First-principles data

| Crystal | Symmetry | System | Method | Result |
|---|---|---|---|---|
| CS₂ | No. 166 | - | r2SCAN+D3(BJ) | hole mass (harmonic mean over directions) 1.032 m_e; elastic constant C11 10.15 GPa; elastic constant C12 6.01 GPa; elastic constant C13 -0.04 GPa; elastic constant C33 26.55 GPa |
| C₈H₆F₃NO | No. 2 | pressure: 1.5 GPa | r2SCAN+D3(BJ) | lattice constant a 4.851 Å; density 1.879 g/cm³; mean distance to the nearest neighbour 1.176 Å; shortest distance from F to its first shell of neighbours 1.343 Å; longest distance from F to its first shell of neighbours 1.355 Å |